DFT results

Q: What does DFT-HSE06 give for ordered Hf0.25Zr0.75O2 (P-42m, #111)?
A: The calculated lowest direct bandgap is 5.91 eV and the calculated fundamental gap including spin–orbit effects is 5.82 eV.

Q: What does DFT-PBEsol give for La3AsTe3 (P2_13, #198)?
A: The net magnetic moment μ is 0.00 μ_B/atom.

Q: What does DFT-r2SCAN give for the (111) face of gamma′-Pt3Al?
A: The surface formation energy is 1.78 J/m2.

Task: estimate the DFT-r2SCAN result for AuHf7O16 (P1, #1).
Answer: crystallographic density Dx 10.54 g/cm3 and cohesive energy 7.15 eV atom⁻¹

Task: estimate the r2SCAN+rVV10 result for ordered GaSe0.5S0.5 (P6_3mc, #186).
Answer: net magnetic moment μ 0.00 μ_B/atom

Task: estimate the DFT-HSE06 result for CuGa3Se5 (C222).
Answer: calculated lowest direct bandgap 0.70 eV and calculated fundamental gap including spin–orbit effects 0.61 eV
In experiments on CuGa3Se5 (phase not stated), the band gap is 1.82 eV.

Task: estimate the DFT-HSE06 result for Li2SrAl2O2N2 (P4_2/m, #84).
Answer: calculated lowest direct bandgap 5.00 eV

Q: What does DFT-r2SCAN give for a neutral Si vacancy in CsBeSiH5 (P21/c) (Si-rich)?
A: The ΔEf is 0.12 eV.

Q: What does DFT-r2SCAN give for Mn11RhSe12 (C2/m, #12)?
A: The largest atom-resolved magnetic moment is 4.31 Bohr magnetons, the net magnetization is 0.10 T and the energy of the lowest non-ferromagnetic order relative to the ferromagnetic state is -162 meV per magnetic atom.

Task: estimate the DFT-HSE06 result for Ra2MgO2F2 (I4/mmm, #139).
Answer: calculated electronic band gap 4.19 eV

Q: What does r2SCAN+U give for Ac6Zn4O13 (Cm)?
A: The V/N is 14.8 Å3/atom.

Q: What does HSE06 with spin-orbit coupling where it matters, at 300 K give for Mg3Be8Al6Si2N16 (P-3m1, #164)?
A: The HSE06 electron DOS mass is 0.69 m0.